r²SCAN run on wurtzite AlN (P63mc), Ga on Al's site next to a vacancy of N, net spin 0 μB at charge +1 and 1 μB at charge 0 (remark: such energies were too low in their lab check) finished: vertical emission energy for radiative capture of an electron by the defect in charge state +1 = 0.65 eV, vertical excitation energy from the defect level to the CBM, initial charge state 0 = 2.33 eV, vertical emission energy for radiative hole capture at charge state 0 = 2.58 eV, vertical photoionization energy for hole emission from charge state +1 = 4.26 eV
ωB97M-V/C-PCM//B3LYP-D4 run on Si-N bond-breaking reaction in wet etching of silicon nitride by aqueous F⁻ (cluster model Si(NH2)2(OH)-NHSiH3), no additional explicit H2O molecules, 1 mol/L etchant, associative route (remark: this method missed its lab check; the change with temperature is unreliable; with so few waters the barrier may be far off; ωB97M-V's Si-N barriers are far below those from measured etch rates) finished: log10 of the Eyring rate constant per bond (s⁻¹) at 80 °C and 1 M etchant = 2.3
PBE0-D3(BJ)//ωB97X-D3(BJ) run on gaseous MoF5(hmds), name: (bis(trimethylsilyl)amido)pentafluoromolybdenum (remark: not checked against measurements) finished: IE_v = 9.85 eV, EA_v = 2.82 eV, adiabatic electron affinity Eea = 3.48 eV, vertical detachment energy of the anion = 3.99 eV
GGA-PBEsol run on W adatom on Ir(110) (remark: the same calculation in r2SCAN+rVV10 missed its lab check on metal adatoms) finished: adsorption energy relative to the free atom (negative = bound) = -8.648 eV
r2SCAN+rVV10 with PBEsol's Born charges and ε∞ run on magnesium- and tungsten-doped TiO2 anatase (1 Mg and 1 W in place of titanium in 16 formula units), most stable ordering found, fully relaxed to zero stress, SG Pmm2, axes of the undistorted anatase cell with a ≤ b, monodomain at 0 K, constant strain (remark: this method missed its lab check) finished: mean zero-frequency dielectric permittivity ε(0) = 45.2, total (electronic + ionic) dielectric constant along a = 63.6, static κ along the b axis = 47.8, zero-frequency relative permittivity for E ∥ c = 24.2
RPBE//rev-vdW-DF2 run on Al(CH3)3I* + Cu* → Al(CH3)2I* + Cu(CH3)* on η2-CuAl(001) (axes b < c < a) with mixed Al/Cu termination (remark: this method puts whole depositions too far uphill) finished: reaction energy for separately adsorbed reactants and products = -0.63 eV
r2SCAN+rVV10//rev-vdW-DF2 run on CH2OH on Ru(0001) with 1.9 chd nm⁻² preadsorbed, 1.59 nm² cell, chd: 1,3-cyclohexadiene (remark: the same calculation in rev-vdW-DF2 missed its lab check on clean surfaces) finished: ΔEf (vs. CH4(g), H2O(g), H2(g)) = 0.93 eV
r²SCAN run on platinum dialuminide (PtAl2) (Fm-3m), C1 fluorite lattice, compression ∥ [100], all other σij = 0 (remark: past the first instability in r2SCAN) finished: lowest elastic wave modulus when strained 12% in compression = -17.6 GPa, lowest elastic wave modulus when strained 20% in compression = -137.5 GPa, lowest elastic wave modulus when strained 30% in compression = -153.7 GPa
GGA-PBEsol run on hydroxylated α-Al2O3(0001), with 15.3 bridging OH per nm², band of the rock of CH3 bonded to C (mixed with the C-C stretch of CH3 bonded to C; 2 modes per cell) at the reacting site after the step O-H* + Ru(EtCp)2 → O-Ru(EtCp)* + EtCpH, 1.4 nm² cell (remark: such values missed their lab check in r2SCAN+rVV10; the product may have lower forms) finished: harmonic vibrational frequency (intensity-weighted average) = 1049 1/cm
rev-vdW-DF2 run on solid Cu(C7H11N2)(C6H12) (C7H11N2 has SMILES CC([NH-])=CC1=NCCC1, C6H12 has SMILES C=CC(C)(C)C), molecules packed in space group P212121, Z(primitive) = 4 (remark: this method missed its lab check on differences between like compounds) finished: ΔZPVE (solid → vapor) = -2.2 kJ mol⁻¹
GGA-PBEsol run on wurtzite AlN with B on 4.17% of the cation sites and Gd on 4.17% of the cation sites, stress-free, one quasi-random Al44B2Gd2N48 cell, uniform polarization reversal through the layered hexagonal structure (remark: the same calculation in r2SCAN+rVV10 missed its lab check; real films switch at far lower fields) finished: intrinsic coercive field from max. dE/dP along the path, forward switching = 29.0 MV/cm, intrinsic coercive field for backward switching, from the steepest slope of the energy path = 30.1 MV/cm
r2SCAN with half a core hole run on amorphous gallium zinc oxide with an atomic Ga:Zn ratio of 5:1, O atom (neighbours Ga at 1.85 Å (which has 5 O), Ga at 1.86 Å (5 O), Zn at 1.99 Å (4 O)), pristine, quenched model 1, 1 eV broadening, energies calibrated against the measured ZnO peak (remark: not checked against measurements; a learned potential made the glass) finished: O K-edge XANES peak height (absolute cross section, peak 1 of 3) = 0.91 Mb, absolute height of the 2nd of 3 peaks in the oxygen K-edge absorption spectrum = 1.14 Mb, O K-edge absorption cross section at the 3rd of 3 peaks = 0.62 Mb
r2SCAN ΔSCF on r2SCAN+rVV10 geometries run on hydroxylated (0001) surface of wurtzite ZnO with 5.6 bridging OH groups per nm², surface O atom (bonded to H and Zn, and to Ti of the adsorbate; 0.7 Å above the adsorbate-free surface's top heavy atom) beside the adsorbed product of the step O-H* + Ti(OiPr)4 → O-Ti(OiPr)3* + iPrOH, 0.92 nm⁻² coverage (remark: its lab check passed, but had no case like this; the slab has an unscreened polarization field; the slab's own field lowers the top's lines by roughly 0.2 eV against the substrate's; the product may have lower forms) finished: EB(O 1s) (adsorbate-free surface E_vac = 0, calibrated to one experimental line) = 533.98 eV, O 1s chemical shift referenced to the substrate's own O 1s line = 0.70 eV, O 1s BE shift from the substrate line (initial-state part only) = -0.36 eV
optB88-vdW//rev-vdW-DF2 run on N(CH3)2* → CH3NCH2* + H* on the Al-terminated NiAl(100) surface (remark: not checked against measurements) finished: reaction energy for separately adsorbed reactants and products = -0.57 eV
r2SCAN on HSE06 geometries run on beta-silicon nitride, Ge(Si)–Ge(Si) pair, charge state -1, total spin 1/2, approximate point group C1 (remark: this charge is never the stable one) finished: total spin-up minus spin-down population of the Ge atoms = 0.35 electrons, total spin-up minus spin-down population of the N atoms = 0.50 electrons, total spin-up minus spin-down population of the Si atoms = 0.15 electrons
r2SCAN+rVV10 run on amorphous SiO2 with a surface concentration of 1.4 free –OH sites/nm², etch step (*O)3Si(OH) + HCl(g) → (*O)2SiCl(OH) + *OH (HCl breaking the Si-O back bond), reacting Si initially has O nearest neighbors at 1.62, 1.63, 1.65 and 1.66 Å and loses its bond to the one at 1.66 Å, 1.45 nm² cell (remark: one patch of a glass that a learned potential made; one site of one small amorphous model; the surface is metastable, as it has a lower form; charges from the smooth valence density) finished: Bader charge on the reacting Si in the TS = 3.18 e, Bader charge on the reacting O in the TS = -1.54 e, Bader charge on the reacting Cl in the TS = -0.69 e, Bader charge on the reacting H in the TS = 0.64 e
r²SCAN run on HfZrO4 (Pc), W on Hf's site next to interstitial H, polar orthorhombic phase, Hf and Zr in alternate (001) planes, charge +1, C1 symmetry finished: hydrogen–oxygen bond distance in the defect center = 0.974 Å, d(H···O) from the defect H to the closest acceptor it faces = 2.018 Å, net μ_spin = 2 μ_B
HSE run on •Ge(Ge)_3 with added OH near the interface between GeO2 and Ge(001), depth in Ge = 1.5 Å, relative to interface 2 (remark: one site in one model; the site was built around H, so may be tight; a lower structure may be missing; not checked against measurements) finished: EB vs. free OH radical, positive if bound, constant charge 0 = 3.64 eV, binding energy (bound if positive) w.r.t. the free OH radical, p-type limit with EF at the VBM of Ge = 3.64 eV, OH-radical binding energy, positive if bound, Fermi level at the gap center of Ge = 3.33 eV, E_bind (gas-phase OH radical reference, >0 = bound), EF = E_CBM of Ge = 3.00 eV
LC-ωPBE + transition-state theory with a kT/h prefactor run on arsenic dangling bond with two Ga and one In back-bond neighbors near the interface between Al2O3 and In0.5Ga0.5As(110), 1.0 Å into the In0.5Ga0.5As from interface 1, the upper (110) face of In0.5Ga0.5As against Al2O3, total charge 0, reaction: among the atoms of As• + HCl, a step that breaks As-Ga, Al-O, Al-O, Al-O, Al-Cl and O-H and forms As-Cl, Ga-O, Al-O, Al-H, O-Al, Al-O and Al-H (remark: one path at one site in one model; a more direct path may be much lower; may include a change elsewhere in the stack; the reactants have a lower arrangement; not checked against measurements) finished: log10 of the zero-point-energy-corrected forward reaction frequency in Hz (s⁻¹) at 125 °C = -26.8, log10 of the zero-point-energy-corrected forward reaction frequency in Hz (s⁻¹) at 400 °C = -10.4
DD-RSH-CAM run on Ga3AlP4 (P-43m), interstitial Si, an ordered alloy (remark: a lower state may be missing; the guest may have taken a host atom's site; a further charge may be stable; this method missed its lab check) finished: upper limit of the stable charge-state range = 4 e
LAK on r2SCAN geometries run on amorphous In-Ga-Zn oxide (In:Ga:Zn = 1:3:6), Ga atom (bonded to 4 O; 2.76 Å from the defect) at an O vacancy (charge +2; the missing O was bonded to 1 Ga and 3 Zn; nearest metals Zn at 2.3 Å, Zn at 2.5 Å, Zn at 2.6 Å, Ga at 2.8 Å and Zn at 3.2 Å) (remark: such values missed their lab check; a learned potential made the glass; includes a lasting rearrangement of the glass) finished: nuclear quadrupole coupling constant C_Q of ⁷¹Ga = -19.5 MHz
GGA-PBEsol run on diffusion of the pair of substitutional Ag and a vacancy on Al sites along the coincidence interface of Al3Sc(111) with O-terminated α-quartz SiO2(0001), 3:4 coincidence cell, rotation angle 30°, SiO2 strained by 1.7% and 1.7% (remark: the same calculation in r2SCAN missed its lab check; an idealized interface; a lower structure may exist) finished: point-defect segregation energy from bulk Al3Sc (negative if exothermic) = -1.55 eV
r²SCAN run on molybdenum (Mo) (Im-3m), complex of two chlorine atoms replacing two molybdenum atoms, 108-site supercell, 2.78 Å apart on lattice sites 2.73 Å apart, no shared host neighbours finished: change in relaxation volume upon pair formation = 2.7 Å^3, largest shift in position of any host atom = 0.11 Å, lower of the 2 different partial charges on chlorine from Bader analysis = -0.80 e, higher of the 2 different partial charges on chlorine from Bader analysis = -0.75 e, shortest Cl-Mo interatomic distance = 2.42 Å, Cl displacement from the ideal lattice site (smaller of 2 distinct values) = 0.61 Å
ωB97M-V/SMD//B3LYP-D4 run on TS-2 of aqueous HF attack cleaving the Si–Si bond in Si(OH)3-SiH2F, a silicon cluster model, 3 further explicit waters, etchant at 1 mol/L, associative path; at this point: Si-Si breaks finished: Wiberg bond index (WBI) for the Si-Si bond to the departing group = 0.25, central Si atomic charge (IAO) = 1.90 e, IAO atomic charge on the departing Si atom = 0.27 e